Calculated properties

| formula | symmetry | case | theory | remark | result | measured |
|---|---|---|---|---|---|---|
| Sc₅OsPd₄ | P4/mmm | - | GGA-PBEsol | - | lowest Γ-point phonon frequency excluding acoustic modes (imaginary reported as negative) 48.68 cm⁻¹ | - |
| Sr₂MgSe₃ | P-3m1 | - | PET-OMAD-S (machine-learned potential) | - | lowest Γ-point phonon frequency excluding acoustic modes (imaginary reported as negative) 76.90 cm⁻¹ | - |
| GeC | R3m | - | GGA-PBEsol | - | lowest Γ-point phonon frequency excluding acoustic modes (imaginary reported as negative) 21.14 cm⁻¹ | - |
| Y4AgAl3 | Pmm2 | - | PET-OMat-S (machine-learned potential) | - | lowest Γ-point phonon frequency excluding acoustic modes (imaginary reported as negative) 47.93 cm⁻¹ | - |
| Ag₃AsSe₄ | P-43m | - | GGA-PBEsol | - | lowest Γ-point phonon frequency excluding acoustic modes (imaginary reported as negative) 21.86 cm⁻¹ | - |
| SrPd₂In | Pmma | - | SevenNet-l3i5 (machine-learned potential) | doubtful: it relaxed to a cell whose proportions differ from the given one's by over 8% | lowest Γ-point phonon frequency excluding acoustic modes (imaginary reported as negative) 42.74 cm⁻¹ | - |
| Sr₂Cu₂HfSe₅ | C2/m | - | PET-OMat-S (machine-learned potential) | - | lowest Γ-point phonon frequency excluding acoustic modes (imaginary reported as negative) 45.28 cm⁻¹ | - |
| C₁₈H₁₀Te₄ | P-1 | at 3 GPa | PET-OMat-S+D3(BJ) (machine-learned potential) | - | lowest Γ-point phonon frequency excluding acoustic modes (imaginary reported as negative) 39.27 cm⁻¹ | - |
| In₆AlAs₆Bi | R3m | - | SevenNet-l3i5 (machine-learned potential) | - | lowest Γ-point phonon frequency excluding acoustic modes (imaginary reported as negative) 19.83 cm⁻¹ | - |
| PtNi₂Cu₃ | Amm2 | - | PET-OMat-S (machine-learned potential) | - | lowest Γ-point phonon frequency excluding acoustic modes (imaginary reported as negative) 86.35 cm⁻¹ | - |
| Y₃HfO | Pm-3m | - | SevenNet-l3i5 (machine-learned potential) | - | lowest Γ-point phonon frequency excluding acoustic modes (imaginary reported as negative) 80.04 cm⁻¹ | - |
| Y₂Cu₂Cd | Immm | - | PET-OMat-S (machine-learned potential) | - | lowest Γ-point phonon frequency excluding acoustic modes (imaginary reported as negative) 91.34 cm⁻¹ | - |
| RbUF6 | R-3 | - | HSE | doubtful | lowest Γ-point phonon frequency excluding acoustic modes (imaginary reported as negative) 43.09 cm⁻¹ | - |
| Pt₂Al₃ | P-3m1 | -2.4% strain applied along the [0001] axis | PET-OMat-S (machine-learned potential) | - | lowest Γ-point phonon frequency excluding acoustic modes (imaginary reported as negative) 107.3 cm⁻¹ | - |
| AuPTe2 | Pm | - | rev-vdW-DF2 | - | lowest Γ-point phonon frequency excluding acoustic modes (imaginary reported as negative) 41.75 cm⁻¹ | - |
| SrPt2SbGe | P4/nmm | - | PET-OMAD-S (machine-learned potential) | - | lowest Γ-point phonon frequency excluding acoustic modes (imaginary reported as negative) -45.26 cm⁻¹ | - |
| Y₄Ir₇Ge₆ | Im-3m | - | GGA-PBEsol | - | lowest Γ-point phonon frequency excluding acoustic modes (imaginary reported as negative) 61.39 cm⁻¹ | - |
| LaRu2AsP | I4mm | - | GGA-PBEsol | - | lowest Γ-point phonon frequency excluding acoustic modes (imaginary reported as negative) 100.3 cm⁻¹ | - |
| Nb2WCo5 | Imm2 | - | MACE-MPA-0 (machine-learned potential) | - | lowest Γ-point phonon frequency excluding acoustic modes (imaginary reported as negative) 81.21 cm⁻¹ | - |
| Bi2MnAlO6 | P4/mmm | - | SevenNet-0 (machine-learned potential) | - | lowest Γ-point phonon frequency excluding acoustic modes (imaginary reported as negative) -254.4 cm⁻¹ | - |
| LuIn₂BiTe₄ | P2/m | - | PET-OMat-S (machine-learned potential) | - | lowest Γ-point phonon frequency excluding acoustic modes (imaginary reported as negative) 27.67 cm⁻¹ | - |
| lithium aluminum disulfide | R3m | - | DFT-LDA | - | lowest Γ-point phonon frequency excluding acoustic modes (imaginary reported as negative) 143.0 cm⁻¹ | - |
| In₃SnBi | P2₁/m | - | r²SCAN | - | lowest Γ-point phonon frequency excluding acoustic modes (imaginary reported as negative) 11.77 cm⁻¹ | - |
| Ta₃Nb₄ | I4/mmm | - | r²SCAN | - | lowest Γ-point phonon frequency excluding acoustic modes (imaginary reported as negative) 37.09 cm⁻¹ | - |
| Fr₄CuBr₃ | Cmmm | - | GGA-PBEsol | - | lowest Γ-point phonon frequency excluding acoustic modes (imaginary reported as negative) 19.68 cm⁻¹; threshold energy for strong absorption (10 per micrometer) 2.447 eV; reflectivity at 589 nm 14.72 %; refractive index n (λ = 589 nm) 2.245; extinction coefficient κ (λ = 589 nm) 0.000; refractive index n (λ = 193 nm) 1.825 | - |
| SrPdPb₃ | I4mm | - | GGA-PBEsol | - | lowest Γ-point phonon frequency excluding acoustic modes (imaginary reported as negative) 35.08 cm⁻¹ | - |
| PdCuZn₄ | C2/m | - | PET-OMAD-S (machine-learned potential) | - | lowest Γ-point phonon frequency excluding acoustic modes (imaginary reported as negative) 106.4 cm⁻¹ | - |
| MnFeCo₂Pd₄ | Pmm2 | - | SevenNet-0 (machine-learned potential) | - | lowest Γ-point phonon frequency excluding acoustic modes (imaginary reported as negative) 72.05 cm⁻¹ | - |
| CrFe₅Ga₂ | I4/mmm | - | GGA-PBEsol | - | lowest Γ-point phonon frequency excluding acoustic modes (imaginary reported as negative) 163.8 cm⁻¹ | - |
| LiTaO3 | P4/mbm | - | GGA-PBEsol | - | lowest Γ-point phonon frequency excluding acoustic modes (imaginary reported as negative) -194.6 cm⁻¹; mean electronic dielectric constant ε_∞ 5.463; zero-frequency electronic refractive index (directional average) 2.337; optical birefringence (extraordinary minus ordinary) 0.001 | LiTaO3 (R3c): electronic permittivity 4.527 (single crystal, along c, 300 K, polarized infrared reflectivity), size of the birefringence 0.002 (at 632.8 nm); LiTaO3 (trigonal, R3c): refractive index 2.176 (at 633 nm) |
| Y5InN6 | P2/m | - | PET-MAD-S 1.6 (machine-learned potential) | - | lowest Γ-point phonon frequency excluding acoustic modes (imaginary reported as negative) 87.07 cm⁻¹ | - |
| ordered In₀.₅Al₀.₅Te | Cm | - | MACE-MPA-0 (machine-learned potential) | - | lowest Γ-point phonon frequency excluding acoustic modes (imaginary reported as negative) 20.28 cm⁻¹ | - |